First-principles data

With r2SCAN+rVV10 shifted to the HSE06 gap, we obtain for C14H17NO5 (P21, monoclinic) a refractive index at 589 nm normal to the bc plane of 1.62, a RI at 589 nm (along c) of 1.72 and a refractive index nb at 589 nm of 1.75.
Calculations on In3V2F9 (R-3c, rhombohedral) with r2SCAN+U shifted to the HSE06 gap yield an index of refraction at 589 nm for light polarized perpendicular to the c-axis of 1.81 and a RI at 589 nm (along c) of 1.80.
With r2SCAN+rVV10 shifted to the HSE06 gap, we obtain for K2CeBr2Cl4 (C2/m, monoclinic) a refractive index nb at 589 nm of 1.84, a principal index of refraction at λ = 589 nm with vibration direction 7° from c of 1.85 and a refractive index at 589 nm nearly normal to the bc plane of 1.94.
Calculations on Ba2LaPaS6 (P21/c, monoclinic) with r2SCAN+rVV10 shifted to the HSE06 gap yield a RI at 589 nm (vibration direction 45° from a) of 2.46, a principal index of refraction at λ = 589 nm with vibration direction 10° from c of 2.47 and a refractive index nb at 589 nm of 2.49.
Calculations on CsRb2CuO2 (Pnnm, orthorhombic) with r2SCAN+rVV10 shifted to the HSE06 gap yield a refractive index na at 589 nm of 1.89, a refractive index nb at 589 nm of 1.90 and a RI at 589 nm (along c) of 1.90.
With r2SCAN+rVV10 shifted to the HSE06 gap, we obtain for Cs8Au3Br4 (C2/m, monoclinic) a principal index of refraction at λ = 589 nm with vibration direction 18° from c of 1.74, a refractive index nb at 589 nm of 1.78 and a RI at 589 nm (vibration direction 27° from a) of 1.90.
With r2SCAN+rVV10 shifted to the HSE06 gap, we obtain for Si2NCl5 (P21/c, monoclinic) a principal index of refraction at λ = 589 nm with vibration direction 42° from c of 1.62, a refractive index nb at 589 nm of 1.69 and a RI at 589 nm (vibration direction 21° from a) of 1.70.
Calculations on Na2HgO2 (I4/mmm, tetragonal) with r2SCAN shifted to the HSE06 gap yield an index of refraction at 589 nm for light polarized perpendicular to the c-axis of 1.85 and a RI at 589 nm (along c) of 2.31.
Calculations on strontium orthogermanate (Sr2GeO4) (Fddd, orthorhombic) with r2SCAN shifted to the HSE06 gap yield a refractive index na at 589 nm of 1.75, a refractive index nb at 589 nm of 1.76 and a RI at 589 nm (along c) of 1.74.
Calculations on MgGaRhO4 (P4122, tetragonal) with r2SCAN shifted to the HSE06 gap yield an index of refraction at 589 nm for light polarized perpendicular to the c-axis of 2.10 and a RI at 589 nm (along c) of 2.11.
With r2SCAN+rVV10 shifted to the HSE06 gap, we obtain for orthorhombic tungsten(VI) fluoride a refractive index na at 589 nm of 1.66, a refractive index nb at 589 nm of 1.65 and a RI at 589 nm (along c) of 1.65.
Calculations on KSn2Se4 (Cm, monoclinic) with r2SCAN+rVV10 shifted to the HSE06 gap yield a principal index of refraction at λ = 589 nm with vibration direction 47° from c of 2.71, a refractive index nb at 589 nm of 2.78 and a RI at 589 nm (vibration direction 40° from a) of 2.79.
Calculations on Cs2SeBr4 (I4/mmm, tetragonal) with r2SCAN+rVV10 shifted to the HSE06 gap yield an index of refraction at 589 nm for light polarized perpendicular to the c-axis of 2.20 and a RI at 589 nm (along c) of 1.65.
Calculations on Rb2OsO2F4 (C2/m, monoclinic) with r2SCAN shifted to the HSE06 gap yield a principal index of refraction at λ = 589 nm with vibration direction 38° from c of 1.58, a refractive index nb at 589 nm of 1.60 and a RI at 589 nm (vibration direction 39° from a) of 2.12.
With r2SCAN+rVV10 shifted to the HSE06 gap, we obtain for C6H6BClO2 (P21/c) a principal index of refraction at λ = 589 nm with vibration direction 31° from c of 1.56, a refractive index nb at 589 nm of 1.82 and a RI at 589 nm (vibration direction 40° from a) of 1.92.
With r2SCAN+U shifted to the HSE06 gap, we obtain for NaMn6(P3O10)(P2O7)2 (P21/m) a refractive index nb at 589 nm of 1.67, a principal index of refraction at λ = 589 nm with vibration direction 39° from c of 1.68 and a RI at 589 nm (vibration direction 21° from a) of 1.68.
Calculations on BiMgO3 (R-3, rhombohedral) with r2SCAN shifted to the HSE06 gap yield an index of refraction at 589 nm for light polarized perpendicular to the c-axis of 3.25 and a RI at 589 nm (along c) of 2.77.
Calculations on C6H5BKN3 (P-1, triclinic) with r2SCAN+rVV10 shifted to the HSE06 gap yield a principal index of refraction at λ = 589 nm with vibration direction 27° from c of 1.56, a RI at 589 nm (vibration direction 29° from a) of 1.57 and a n (λ = 589 nm, E at 18° to b) of 1.70.
Calculations on FeSb2F8 (P-1, triclinic) with r2SCAN+U+rVV10 shifted to the HSE06 gap yield a RI at 589 nm (vibration direction 7° from a) of 1.68, a n(589 nm, E nearly ⊥ ac) of 1.75 and a principal index of refraction at λ = 589 nm with vibration direction 20° from c of 1.76.
With r2SCAN shifted to the HSE06 gap, we obtain for BaScF5 (Immm, orthorhombic) a refractive index na at 589 nm of 1.42, a refractive index nb at 589 nm of 1.42 and a RI at 589 nm (along c) of 1.45.
With r2SCAN shifted to the HSE06 gap, we obtain for SrAgF4 (C2/m) a RI at 589 nm (vibration direction 33° from a) of 1.50, a refractive index nb at 589 nm of 1.67 and a principal index of refraction at λ = 589 nm with vibration direction 43° from c of 1.72.
With r2SCAN+U shifted to the HSE06 gap, we obtain for HfV2MoO6 (R3, rhombohedral) an index of refraction at 589 nm for light polarized perpendicular to the c-axis of 3.56 and a RI at 589 nm (along c) of 3.13.
Calculations on Li2CdSiO4 (Pnma, orthorhombic) with r2SCAN shifted to the HSE06 gap yield a refractive index na at 589 nm of 1.71, a refractive index nb at 589 nm of 1.73 and a RI at 589 nm (along c) of 1.73.
Calculations on BaLaMnSnO6 (Cm, monoclinic) with r2SCAN+U shifted to the HSE06 gap yield a principal index of refraction at λ = 589 nm with vibration direction 55° from c of 2.20, a refractive index nb at 589 nm of 2.25 and a RI at 589 nm (vibration direction 22° from a) of 2.31.
With r2SCAN+rVV10 shifted to the HSE06 gap, we obtain for C5H7N9 (Pc, monoclinic) a principal index of refraction at λ = 589 nm with vibration direction 28° from c of 1.47, a refractive index nb at 589 nm of 1.85 and a RI at 589 nm (vibration direction 42° from a) of 1.95.
Calculations on ordered MoSe0.5S1.5 (P-6m2, hexagonal) with r2SCAN+rVV10 shifted to the HSE06 gap yield an index of refraction at 589 nm for light polarized perpendicular to the c-axis of 4.94 and a RI at 589 nm (along c) of 3.28.
Calculations on MgInTiS4 (Imma, orthorhombic) with r2SCAN shifted to the HSE06 gap yield a refractive index na at 589 nm of 2.74, a refractive index nb at 589 nm of 2.76 and a RI at 589 nm (along c) of 3.18.
Calculations on NdBr2F (R3m) with r2SCAN+rVV10 shifted to the HSE06 gap yield an index of refraction at 589 nm for light polarized perpendicular to the c-axis of 1.94 and a RI at 589 nm (along c) of 1.93.
Calculations on Na3LiZr2S6 (C2/m, monoclinic) with r2SCAN shifted to the HSE06 gap yield a RI (λ = 589 nm, ⊥ ab plane) of 2.48, a refractive index nb at 589 nm of 2.72 and a refractive index na at 589 nm of 2.73.
With r2SCAN shifted to the HSE06 gap, we obtain for Na2ScSbS4 (Imma, orthorhombic) a refractive index na at 589 nm of 2.98, a refractive index nb at 589 nm of 3.06 and a RI at 589 nm (along c) of 3.06.
Calculations on Ca3ZnAl4O10 (Pca21) with r2SCAN shifted to the HSE06 gap yield a refractive index na at 589 nm of 1.69, a refractive index nb at 589 nm of 1.70 and a RI at 589 nm (along c) of 1.69.
Calculations on K2CeBr4F2 (C2/m, monoclinic) with r2SCAN+rVV10 shifted to the HSE06 gap yield a principal index of refraction at λ = 589 nm with vibration direction 47° from c of 1.76, a RI at 589 nm (vibration direction 36° from a) of 1.99 and a refractive index nb at 589 nm of 2.07.